DFT results

Q: What does r²SCAN ΔSCF on r²SCAN+rVV10 geometries give for a surface O atom (bonded to H and Si, and to Hf of the adsorbate; level with the adsorbate-free surface's top heavy atom) beside the adsorbed product of the step O-Hf(NEtMe)3* + MeOH → O-Hf(NEtMe)2(OMe)* + HNEtMe (earlier: Hf(NEtMe)4 binds at O-H and loses NEtMe as HNEtMe) on α-cristobalite SiO2(101) surface with 4.9 single silanol groups per nm² (θ = 0.61 nm⁻²) (remark: its lab check passed, but had no case like this; the product may have lower forms)?
A: The EB(O 1s) (adsorbate-free surface E_vac = 0, calibrated to one experimental line) is 538.87 eV, the EB(O 1s) − EB(substrate O 1s) is 0.89 eV, the ΔBE_initial(O 1s) vs. substrate peak is 0.75 eV and the final-state contribution to the O 1s core-level shift relative to the substrate peak is 0.14 eV.